First-principles data

ordered InAs0.75Sb0.25 in P-4m2, no. 115 | r2SCAN | volume 30.1 Å³/atom
Al1 Pt1 Y1 in P-62m, no. 189 | HSE06 | elastic constant C44 54.17 GPa | Poisson's ratio (Hill average) 0.345 | longitudinal speed of sound in a polycrystal 4.393 km/s | transverse speed of sound in a polycrystal 2.136 km/s | elastic Debye temperature 264.9 K
Mg2 Pd2 Sc1 in C2/m, no. 12, under uniaxial strain of +0.8% in the [001] direction | PBEsol | computed band gap 0.00 eV
Nb5 Ta2 in R-3m, no. 166 | HSE06 | lowest optical phonon at the zone centre (negative if imaginary) 74.60 cm⁻¹
Ag1 In1 Mg2 Se4 in I-42m, no. 121, at p = 3 GPa | r2SCAN | lowest optical phonon at the zone centre (negative if imaginary) 37.39 cm⁻¹ | mean electronic relative permittivity 5.612 | long-wavelength refractive index (mean over directions) 2.369
Ga3AlBAs5 in Imm2 | PBEsol | electron effective mass 0.09 m_e
CdIn2SiO6 in R-3 | r2SCAN | lattice constant a 5.452 Å | lattice constant c 13.32 Å | density 6.775 g/cm³ | mean distance to the nearest neighbour 1.914 Å
ordered Cd0.2Hg0.8Se0.4Te0.6 in R3m, no. 160 | r2SCAN | lattice constant a 4.541 Å | lattice constant c 55.48 Å | density 7.320 g/cm³ | mean distance to the nearest neighbour 2.753 Å
Rb4AuHCl2 in P2/m | r²SCAN0 | computed smallest direct gap 4.376 eV
Ba2 O1 S3 Sn1 in Immm, no. 71 | HSE06 | computed smallest direct gap 1.667 eV | hole mass (harmonic mean over directions) 0.707 m_e | shear modulus (Hill average) 31.32 GPa | Young's modulus (Hill average) 80.41 GPa | Poisson's ratio (Hill average) 0.284 | longitudinal speed of sound in a polycrystal 4.570 km/s
NaSr2SbO in P4/mmm | PBEsol | electron effective mass 0.12 m_e
Ag1 Ge1 O5 Ta1 in C2/c, no. 15 | r2SCAN | electron effective mass 0.56 m_e
ordered In0.875Al0.125P in R3m, no. 160 | PET-MAD-S 1.6+D3(BJ) (machine-learned potential) | elastic constant C44 27.24 GPa | Poisson's ratio (Hill average) 0.301 | Vickers hardness (empirical estimate) 4.734 GPa | longitudinal speed of sound in a polycrystal 4.932 km/s | transverse speed of sound in a polycrystal 2.629 km/s | elastic Debye temperature 300.4 K
Cl1 Na1 O6 Ra2 in Fm-3m, no. 225 | r2SCAN | volume 13.9 Å³/atom
Ir1 Ni4 Zn5 in P4/mmm, no. 123 | TM | density of states within about 0.2 eV of the Fermi level 0.423 states/eV per atom
Hf1 S4 Sn1 in I-4, no. 82 | PBEsol | static dielectric constant 9.3